Simulation summary

Crystal & Symmetry & Case & experimental value & Functional & Result \\
\hline
NpNiB4 & P4/mmm & - & - & r²SCAN & crystal density 9.42 g/cm3; energy relative to competing phases -28 meV/atom; cohesion energy 6.19 eV per atom; Fermi-level density of states 0.34 per eV per atom \\
LaNiIrAs2 & P4/nmm & - & - & r²SCAN & magnetic moment 0.0 μB/atom \\
VNbS$_4$Cl$_4$ & C2 & - & - & HSE & calculated bandgap energy 2.3 eV \\
CuAg$_2$KO$_4$ & P4/mmm & - & - & a test of r²SCAN's magnetic order (no splitting calculated) & HSE06-calculated average altermagnetic (AM) splitting of opposite-spin bands 0.000 eV \\
KB$_3$O$_5$ & C2/c & - & - & r²SCAN+rVV10 & G-modulus 28 GPa; elastic modulus 69 GPa \\
MoMn$_2$CoO$_6$ & R3 & - & - & r²SCAN+U & calculated minimum direct band gap 0.97 eV \\
CsMnFeSb2 & Cmmm & - & - & r²SCAN & average volume per atom 30 Å3/atom \\
PbSnS3 & C2/m & - & PbSnS3 (orthorhombic, Pnma): band gap = 1.05 eV & G0W0 with spin-orbit coupling & calculated bandgap energy 1.7 eV \\
VTiF$_8$ & P4/mmm & - & - & r²SCAN+U & crystal density 3.38 g/cm3 \\
double perovskite TaAlSr$_2$O$_6$ & Fm$\bar{3}$m & spin polarisation off & - & GGA-PBE & calculated minimum direct band gap 3.66 eV \\
Mn$_2$CuKS$_3$ & Fmmm & - & - & GGA-PBE & magnetic moment 0.0 μB/atom \\
Na$_3$AsS$_3$ & R3c & - & - & GGA-PBE & G-modulus 7.7 GPa; elastic modulus 20 GPa \\